DFT results

At the r2SCAN ΔSCF level, an In atom (neighbours O at 2.01, 2.03 and 2.16 Å; H at 1.84 Å; nearest metal Zn at 3.27 Å; 1.84 Å from the defect) at an O vacancy holding two H (charge +2; as one H on metal and a hydroxyl; the missing O was bonded to 2 In and 1 Zn; nearest metals In at 2.1 Å, Zn at 2.1 Å, In at 2.2 Å, Ga at 2.9 Å and Zn at 3.4 Å) in amorphous InGaZnO4 quenched at 3 K/ps (remark: not checked against measurements; a learned potential made the glass; without the cell's charged background, about 0.2 eV higher per unit of positive charge) shows a XPS chemical shift ΔEb of the In 3d level relative to its mean in the defect-free film of 0.40 eV. According to RPBE//rev-vdW-DF2, the reaction Mo((CH3)3CN)2(N(CH3)2)(NH)* → Mo((CH3)3CN)2(HN(CH3)2)N* on Mo/N-terminated β-Mo2N(001) (remark: the program warned about an electronic state; a much lower path may exist) has an activation energy from the adsorbed reactant of 1.68 eV.